Calculated properties

formula	symmetry	case	functional	remark	result
Ti$_2$In	P6$_3$/mmc	-	mTASK	-	DOS within ~0.2 eV of E$_F$ 0.885 states/eV per atom
Ba$_2$SrAg(100) surface	Pnma	4.2 Å film	r2SCAN+SOC	-	DOS within ~0.2 eV of E$_F$ 1.145 states/eV per atom
Nb$_2$W$_4$Mo$_3$	P-3m1	-	HSE	-	DOS within ~0.2 eV of E$_F$ 0.319 states/eV per atom
YCo$_2$Si$_2$(100) surface	I4/mmm	11.5 Å film	SCAN+rVV10	-	DOS within ~0.2 eV of E$_F$ 0.658 states/eV per atom
gadolinium chromate(V) zircon(110) surface	-	5.1 Å film	PBEsol+SOC	-	DOS within ~0.2 eV of E$_F$ 0.560 states/eV per atom; maximum spin magnetic moment on a single atom 6.755 μ_B; largest single-atom μ$_{orb}$ (magnitude) 0.018 μ_B
Y3CuZn2	P4/mmm	(101) surface, 13.2 Å film	r²SCAN	-	DOS within ~0.2 eV of E$_F$ 0.816 states/eV per atom
LaNiAgSi$_2$	P4/nmm	-	HISS	-	DOS within ~0.2 eV of E$_F$ 0.251 states/eV per atom
VRuCoGa(110) surface	P4mm	8.4 Å film	MVS	-	DOS within ~0.2 eV of E$_F$ 0.565 states/eV per atom; spin polarisation of the electronic states near the Fermi level -6.23 %; maximum spin magnetic moment on a single atom 0.838 μ_B
Sc$_2$TiNbGe$_2$(001) surface	P-4m2	14.6 Å film	GGA-PBEsol	-	DOS within ~0.2 eV of E$_F$ 0.694 states/eV per atom
Hf$_5$Mn$_4$Ga	P4/mmm	-	HISS	-	DOS within ~0.2 eV of E$_F$ 0.378 states/eV per atom; spin polarisation of the electronic states near the Fermi level -23.66 %; maximum spin magnetic moment on a single atom 4.234 μ_B
AlBiS$_2$(010) surface	P2/c	10.5 Å film	GGA-PBEsol	-	DOS within ~0.2 eV of E$_F$ 0.121 states/eV per atom
Sc$_4$S(10-11) surface	R-3m	8.8 Å film	r²SCAN	doubtful: the cells may differ in a second way, such as a distortion that only some of them made, so their differences needn't come from the stated change	DOS within ~0.2 eV of E$_F$ 1.293 states/eV per atom
RuCo$_2$Ag(11-20) surface	P3m1	6.6 Å film	LDA	-	DOS within ~0.2 eV of E$_F$ 1.311 states/eV per atom; spin polarisation of the electronic states near the Fermi level -27.77 %; maximum spin magnetic moment on a single atom 1.827 μ_B
Mn$_2$Fe$_2$Co$_3$(101) surface	I4/mmm	8.2 Å film	GGA-PBEsol	doubtful	DOS within ~0.2 eV of E$_F$ 1.268 states/eV per atom; spin polarisation of the electronic states near the Fermi level -28.59 %; maximum spin magnetic moment on a single atom 3.441 μ_B
Rh$_2$Pt(110) surface	I4/mmm	9.5 Å film	HSE12	-	DOS within ~0.2 eV of E$_F$ 0.826 states/eV per atom
LaCrAs$_2$	R-3m	-	r2SCAN+rVV10	-	DOS within ~0.2 eV of E$_F$ 0.102 states/eV per atom; spin polarisation of the electronic states near the Fermi level -14.68 %; maximum spin magnetic moment on a single atom 3.200 μ_B